Simulation summary

SrCrF5 (C2/c, monoclinic) by r²SCAN+U => occupation n_3d per Cr atom 3.8, mean energy of the filled chromium 3d states measured from the valence band edge -2.18 eV, occupation n_2p per F atom 5.7, mean energy of the filled fluorine 2p states measured from the valence band edge -3.54 eV
CaYAl4 (F-43m, cubic) by DFT-r2SCAN => interband part of Im ε(ω) at a photon energy of 3 eV 14, interband part of Im ε(ω) at a photon energy of 5 eV 5.5
BaCo2F6 (P-31m, trigonal) by r²SCAN+U => mh* (ab plane) 36 m0, mh* along c 23 m0
C6H38B2MgN18 (R-3, rhombohedral) by r²SCAN+rVV10 => conduction-band effective mass 1.50 m0
C22H20N4O6 (P-1, triclinic) by r²SCAN with spin–orbit coupling => spin-splitting energy ΔE (VB) 0.00 meV, spin-splitting parameter α of the valence band 0.00 eV Å, SOC-induced conduction-band spin splitting 0.00 meV, spin-splitting parameter α of the conduction band 0.00 eV Å
Sr2Cu3SnGe4 (P-4m2, tetragonal) by DFT-r2SCAN => dNN(Cu–Ge) 2.45 Å, dNN(Sn–Ge) 2.71 Å, dNN(Sr–Ge) 3.27 Å
Cd4Be3Si3O12Se (P-43n, cubic) by DFT-r2SCAN => conduction-band density-of-states effective mass 0.42 m0, effective density of states for electrons at room temperature 6.7e+18 cm⁻³, E_CB2 − E_CB1 1.70 eV, effective mass (holes) 8.4 m0, valence-band density-of-states effective mass 22 m0, effective density of states in the valence band at room temperature 2.5e+21 cm⁻³
La2Ni4SnSb3 (P-4m2) by DFT-r2SCAN => Sb 5p projected DOS at the Fermi level (states/eV per Sb atom) 0.32